Q: What does r2SCAN give for IrP₃PtS in P2₁?
A: The density is 9.19 g/cm³, the energy above competing phases is 23 meV/atom and the cohesive energy is 5.14 eV/atom.

Q: What does r2SCAN give for AuO₃V in Imma?
A: The electronic permittivity by r2SCAN is 4.64.

Task: estimate the perturbation theory (r2SCAN) result for Cu2SiO3 in Cmc21.
Answer: electronic permittivity, as AMSET was given it 4.3

Task: estimate the r2SCAN result for BaI₁₂Rb₁₂Sn₅ in P3m1.
Answer: volume 47.1 Å³ per atom

Task: estimate the r2SCAN+rVV10, with independent particles result for YTh2Sn2S3 in I4/mmm.
Answer: film's extinction coefficient k at 193 nm 1.97, film's refractive index n at 193 nm 1.95 and thickness for an optical density of 3 at 193 nm 54 nm

Task: estimate the PBEsol result for the (11-20) surface of Mo4N3H in P63/mmc.
Answer: work function 4.41 eV

Task: estimate the a learned potential, on a structure that the potential relaxed and DFT didn't result for SrScSb2 in P21/c.
Answer: volume by a learned potential, on a structure that it relaxed and DFT didn't 30.78 Å³ per atom, formation energy by a learned potential, on a structure that it relaxed and DFT didn't -1.005 eV per atom and energy above rivals by a learned potential, on a structure that it relaxed and DFT didn't 88 meV per atom

Q: What does r2SCAN give for Ir₂MnSe₄ in Fd3̄m?
A: The mean linear thermal expansion at 300 K in the full quasi-harmonic approximation by r2SCAN is 6.4 10⁻⁶/K and the share of the positive part of the expansion at 300 K that modes with a negative Grüneisen parameter cancel, by r2SCAN is 3 %.

Task: estimate the r2SCAN result for AuCd₂Hg in I4/mmm.
Answer: net moment 0.00 μB per atom

Q: What does perturbation theory (r2SCAN) give for ordered Mg₀.₅Cd₀.₅Sb in P2₁2₁2₁ (temperature: 900, bands: hse06, carriers: holes, doping: 19)?
A: The electronic permittivity, as AMSET was given it is 15.8.

Q: What does r2SCAN give for cubic potassium tantalate?
A: The density is 7.01 g/cm³, the energy above competing phases is -87 meV/atom and the cohesive energy is 6.37 eV/atom.
In the lab, KTaO3 (Pm-3m) shows a density of 7.012 g/cm³ (cubic perovskite).

Task: estimate the r2SCAN+rVV10 result for AlBe₄SbTe₄ in R3m.
Answer: density 4.84 g/cm³, energy above competing phases 42 meV/atom and cohesive energy 3.59 eV/atom